compound & symmetry & system & method & result & expt. \\
\hline
C7H5NO5 & P-1 & biaxial ε∥ = -1.6%, (100) plane & optB88-vdW & calculated VBM–CBM gap 2.57 eV & - \\
Ti4GaSn & P-6m2 & +0.5% biaxial strain in the (0001) plane & r2SCAN & average volume per atom 17.3 A^3/atom & - \\
FeV2C2 & Cmc21 & - & r2SCAN & DOS within ~0.2 eV of EF 0.595 states/eV per atom; spin polarisation near the Fermi level -12.86 %; largest local spin magnetic moment μ_spin 2.108 μB & - \\
MoS2 & P-6m2 & -1.5% biaxial strain in the (0001) plane & r2SCAN & calculated lowest direct band-gap energy E_dir 2.077 eV & - \\
AlCu3Ni & I4mm & at p = 2.5 GPa & vdW-DF-cx & DOS within ~0.2 eV of EF 0.430 states/eV per atom & - \\
Cu2Sb-type MnAlGe & P4/nmm & +1% uniaxial strain along [100], other dimensions held & PBEsol & total magnetic moment per atom 0.59 μ_B/atom & unstrained MnAlGe (Cu2Sb type, P4/nmm): saturation moment per atom 0.567 μB (spontaneous moment) \\
AlFe2Re & F-43m & at the lattice parameters of MnFe2Al & PBEsol & DOS within ~0.2 eV of EF 0.844 states/eV per atom; Fermi velocity averaged over the Fermi surface 2.158 10⁵ m/s; spin polarisation near the Fermi level -19.26 %; shear modulus (VRH average) 92.71 GPa; Hill Young's modulus EH 249.7 GPa; elastic modulus C11 324.0 GPa & - \\
Ti4AlC2O & P-6m2 & - & HISS & elastic modulus C33 403.7 GPa; elastic modulus C44 138.3 GPa; Hill-averaged Poisson ratio 0.185; polycrystalline longitudinal elastic wave velocity vl 9.358 km s⁻¹; transverse acoustic velocity vT in polycrystalline form 5.818 km s⁻¹; θD from elastic constants 844.1 K & - \\
Ni4PdAuFe2 & P4/mmm & - & EAM (force field) & lowest zone-center optical phonon frequency (negative if imaginary) 96.11 cm⁻¹ & - \\
SiN2 & Pa-3 & uniaxial [001] strain of +1.2% & LDA & calculated lowest direct band-gap energy E_dir 5.626 eV & - \\
K2NiF4-type TiSr2O4 & - & under +3% shear between [110] and [001] & SOGGA11 & calculated lowest direct band-gap energy E_dir 2.103 eV & - \\
Mg2Au3Ag4 & C2/m & at 20 GPa & MS-PBEl & average volume per atom 15.1 A^3/atom & - \\
V2ZrS4 & Cm & - & PBEsol & calculated VBM–CBM gap 0.00 eV & - \\
InMg2NaSe4 & Ama2 & - & PET-MAD-S 1.6+D3(BJ) (machine-learned potential) & formation enthalpy -1.20 eV/atom & - \\
Al3Cu8CoTi4 & P4/mmm & biaxial ε∥ = +0.8%, (001) plane & HSE06 & calculated VBM–CBM gap 0.00 eV & - \\
L12 Cu3Ag & Pm-3m & - & r2SCAN & K0 144 GPa & - \\